| Compound | Symmetry | System | Method | Remark | Result | measured |
|---|---|---|---|---|---|---|
| rhombohedral Co2AuSn4 | R-3m, No. 166 | external pressure of 5 GPa | PBEsol+DMFT | - | maximum long-time d-shell magnetic moment in the paramagnetic phase 0.127 μB; largest instantaneous d-shell moment m_inst 1.326 μB; effective mass enhancement 1.246 | - |
| CeLi2In | P4/mmm | P4/mmm order with 33% unlike pairs | PBEsol | - | crystal density 5.485 g cm⁻³; mean NN distance 2.899 Å | - |
| chalcopyrite CuGaS2 | I-42d, No. 122 | -1% [110] uniaxial strain | PBEsol+D3 | - | conduction-band effective mass 0.13 m_0 | unstrained CuGaS2 (I-42d): electron mass 0.13 m_e (phase-shift-difference) |
| pyrochlore Lu2Pt2O7 | - | - | r2SCAN | - | direction-averaged hole mass mh (harmonic mean) 1.416 m_0; median energy of optical transitions 5.770 eV | - |
| trigonal ordered Sn2PbS0.5Te2.5 | P3m1, No. 156 | -3% [11-20] uniaxial strain | mBEEF | - | energy relative to the unstrained structure 0.813 meV/atom; uniaxial stress σ (positive in tension) -1.448 GPa | - |
| cubic NbMo | Pm-3m, No. 221 | - | PBEsol | - | unit-cell parameter a 3.192 Å; crystal density 9.643 g cm⁻³; mean NN distance 2.764 Å; minimum first-shell coordination distance d_min of Nb 2.764 Å; first-shell Nb bond distance (max.) 2.764 Å | - |
| trigonal Na3Ag3Zn2NiO6 | P31m, No. 157 | - | MN15-L | - | spin polarisation near the Fermi level -55.45 %; maximum spin magnetic moment on a single atom 1.918 μB | - |
| Cs3RbK2Sb2 | P3m1 | - | r2SCAN | - | ΔHf -0.5 eV/atom | - |
| tetragonal PbHfN2 | P4/nmm, No. 129 | - | r2SCAN | - | conduction-band effective mass 0.23 m_0 | - |
| trigonal MgAs2O6 | P-31m, No. 162 | - | PBEsol | - | lowest zone-centre optic mode frequency (negative when imaginary) 190.7 cm^-1; average high-frequency dielectric constant 3.730; n∞ (orientational average) 1.931; birefringence Δn (ne − no) -0.229 | - |
| Ti4MoCo3 | P4/mmm | - | TM | - | average DOS within approximately ±0.2 eV of the Fermi level 0.955 states/eV per atom | - |
| orthorhombic VCrB2 | Amm2, No. 38 | with the lattice vectors of TiVB2 | r2SCAN+rVV10 | - | calculated electronic band gap 0.0 eV | - |
| tetragonal Pd4InSn2Sb | I4/mmm, No. 139 | - | HSE06 | - | atomic volume 21 Å^3/atom | - |
| HfZrTiSiS8 | I-4 | - | MACE-MPA-0+D3(BJ) (machine-learned potential) | - | lowest zone-centre optic mode frequency (negative when imaginary) -76.73 cm^-1 | - |
| orthorhombic Cu2CdGeTe4 | Ama2, No. 40 | - | SOGGA11 | doubtful: it includes the strain energy of another functional's geometry | ΔHf -0.1 eV/atom | - |
| hexagonal Ir2B3 | P63/mmc, No. 194 | with the lattice vectors of Co2B3 | MACE-MPA-0 (machine-learned potential) | doubtful: it relaxed to a cell whose proportions differ from the given one's by over 8% | G_VRH 306.8 GPa; modulus of elasticity (Hill average) 813.4 GPa; C11 1011 GPa; C12 523.5 GPa; C13 614.7 GPa; C33 1727 GPa | - |